Simulation summary

FeB₂O₄ (P-1); r2SCAN+U; largest sphere-integrated spin magnetisation 3.48 Bohr magnetons; altermagnetic stabilisation energy, min E_other − min E_AM -8.3 meV per magnetic atom
intermetallic SrNi₃ (Cmcm); r2SCAN; largest sphere-integrated spin magnetisation 0.54 Bohr magnetons
CuMnHfS₄ (copper manganese hafnium sulfide) (Imma); r2SCAN; largest sphere-integrated spin magnetisation 3.76 Bohr magnetons; mean spin-splitting energy over the uppermost 1 eV of the occupied bands 0.054 eV; average spin splitting in the lowest 1 eV of unoccupied states 0.081 eV; largest transport spin polarization 23 %; altermagnetic stabilisation energy, min E_other − min E_AM 1.8 meV per magnetic atom
Ba₄Rh₃ZrO₁₂ (barium rhodium zirconium oxide) (R-3m); r2SCAN; largest sphere-integrated spin magnetisation 0.41 Bohr magnetons
Ag3GeF9 (C2/c); r2SCAN; largest sphere-integrated spin magnetisation 0.31 Bohr magnetons; altermagnetic stabilisation energy, min E_other − min E_AM -8.6 meV per magnetic atom
EuGa2 (P6/mmm); r2SCAN; largest sphere-integrated spin magnetisation 6.82 Bohr magnetons
Ag3OsCl2F6 (C2/m); r2SCAN; largest sphere-integrated spin magnetisation 1.37 Bohr magnetons
RbMnSnBr₅ (rubidium manganese tin bromide) (C2/c); r2SCAN+U+rVV10; largest sphere-integrated spin magnetisation 4.43 Bohr magnetons